Computed values

| formula | system | theory | remark | energy relative to the bulk rutile (P42/mnm) phase [meV per cation] | energy of the crystal that it was cut from relative to the bulk rutile (P42/mnm) phase [meV per cation] |
|---|---|---|---|---|---|
| free-standing (112)-oriented anatase TiO₂ film (I41/amd, 3 cation layers thick) | clean surface | one-shot HSE06 on r²SCAN+rVV10 orbitals and geometries | not checked against measurements; these methods wrongly put other TiO2 phases below rutile | 410.6 | -90.5 |